formula & system & theory & remark & result \\
\hline
pristine (111) facet of Ir & ordered monolayer of the carboxylic acid C9H18O2 (R-COOH → RCOO* + ½ H2, R = octyl), 3.93 molecules per nm², 1 per cell & rev-vdW-DF2 & - & number of gauche bonds in the tails 0 per cell; mean number of bonds to the surface 2 per molecule; mean bond length from the molecule's O to the surface's Ir 2.11 Å \\
pristine (111) facet of Rh & ordered monolayer of the phosphonic acid C8H19O3P (R-PO(OH)2 → RPO3H* + ½ H2, R = octyl), 3.22 molecules per nm², 1 per cell & rev-vdW-DF2 & - & number of gauche bonds in the tails 0 per cell; mean number of bonds to the surface 2 per molecule; mean bond length from the molecule's O to the surface's Rh 2.12 Å \\
clean NiAl(110) & ordered monolayer of the carboxylic acid C12H22O2 (R-COOH → RCOO* + ½ H2, R = undec-10-enyl), 4.33 molecules per nm², 1 per cell & rev-vdW-DF2 & - & number of gauche bonds in the tails 0 per cell; mean number of bonds to the surface 2 per molecule; mean bond length from the molecule's O to the surface's Al 1.90 Å \\
adsorbate-free monoclinic ZrO2(001) surface & ordered monolayer of the carboxylic acid C5H10O2 (R-COOH → RCOO* + H*, R = butyl, H* on a surface anion), 3.73 molecules per nm², 1 per cell & rev-vdW-DF2 & includes a rearrangement of the surface & number of gauche bonds in the tails 0 per cell; mean number of bonds to the surface 3 per molecule; mean bond length from the molecule's O to the surface's Zr 2.37 Å \\
bare tetragonal SrTiO3(001), SrO-ended & ordered monolayer of the carboxylic acid C5H10O2 (R-COOH → RCOO* + H*, R = butyl, H* on a surface anion), 4.95 molecules per nm², 3 per cell & rev-vdW-DF2 & - & number of gauche bonds in the tails 0 per cell; mean number of bonds to the surface 3.67 per molecule; mean bond length from the molecule's O to the surface's Sr 2.68 Å \\